First-principles data

We ran r2SCAN on S on N's site at the threading edge (a-type) dislocation in GaN in P63mc (Burgers vector 1/3⟨11-20⟩, line along [0001], glide plane (1-100), core structure: 5/7 ring, one defect per 10.4 Å of line) and found that its nearest-neighbor distance of S in bulk, q = +1 is 2.26 Å and its Löwdin atomic charge on S in the bulk (q = +1) is -0.09 e. When S solute substituting for Cu at the edge dislocation with Burgers vector 1/2⟨110⟩ in Cu in Fm$\bar{3}$m, No. 225 (Burgers vector b = 1/2⟨110⟩, ξ = ⟨112⟩, glide on (111), linear defect density of 1 per 8.7 Å) is calculated with PBEsol, the d$_{NN}$(S) in the bulk is 2.54 Å and the net charge on the sulfur atom from Löwdin population analysis, in the bulk is -0.65 e. We ran PBEsol on interstitial S at the 1/2⟨111⟩ 71° mixed dislocation in Mo in Im-3m (Burgers vector 1/2⟨111⟩, line along ⟨111⟩, glide plane (110), one defect per 8.1 Å of line) and found that its nearest-neighbor distance of S at the dislocation core is 2.26 Å, its Löwdin Q(S), core site is 0.11 e, its lowest-energy site to core center distance is 1.5 Å and its ΔV/V (Voronoi) of its most favorable site in the clean core is 6.3 %. We ran PBEsol on S interstitial at the 1/2⟨111⟩ 71° mixed dislocation in W in Im$\bar{3}$m, No. 229 (Burgers vector b = 1/2⟨111⟩, ξ = ⟨111⟩, glide on (110), linear defect density of 1 per 8.2 Å) and found that its d$_{NN}$(S) in the bulk is 2.12 Å and its net charge on the sulfur atom from Löwdin population analysis, in the bulk is 0.38 e. We ran r2SCAN on S_As at the perfect screw dislocation in AsGa in F$\bar{4}$3m, No. 216 (Burgers vector 1/2⟨110⟩, line along ⟨110⟩, core structure: glide set, reconstructed with a double period, one defect per 16.0 Å of line) and found that its d$_{NN}$(S) at the dislocation core, q = -1 is 2.3 Å, its Löwdin atomic charge of S at the dislocation core (defect charge state -1) is -0.16 e, its distance of the lowest-energy site from the dislocation core centre, charge state -1 is 0.9 Å and its Voronoi excess volume, before segregation, of its most favourable core site at charge -1 is 5.6 %. We ran r2SCAN on S substituting for C at the 90° C-core basal Shockley partial in CSi in P6$_3$mc, No. 186 (4H polytype, Burgers vector 1/3⟨1-100⟩, line along ⟨11-20⟩, glide plane (0001), core structure: glide set, with the double-period reconstruction, one defect per 12.3 Å of line) and found that its d$_{NN}$(S) at the dislocation core, q = +1 is 2.13 Å, its Löwdin atomic charge of S at the dislocation core (defect charge state +1) is -0.05 e, its Hirshfeld magnetic moment of S at the dislocation core in charge state +1 is 0.09 μ_B, its distance of the lowest-energy site from the dislocation core centre, charge state +1 is 2.2 Å and its Voronoi excess volume, before segregation, of its most favourable core site at charge +1 is -1.1 %.